Computed values

compound & space group & system & method & result \\
\hline
CdZnAg$_{2}$Pd$_{4}$ & P4/mmm, no. 123 & - & WC & density of states within about 0.2 eV of the Fermi level 0.260 states/eV per atom \\
Bi$_{3}$CoMn & Cmmm, no. 65 & - & GGA-PBEsol & volume 23 Å³/atom \\
GaIn$_{3}$Te$_{2}$Se$_{2}$ & R3m, no. 160 & +2.4% biaxial strain in the (0001) plane & HSE06+D3 & strain normal to the (0001) plane -2.256 % \\
GaAu$_{4}$Ca$_{2}$Ge$_{3}$ & P-4m2, no. 115 & - & MACE-MPA-0 (machine-learned potential) & volume 21 Å³/atom \\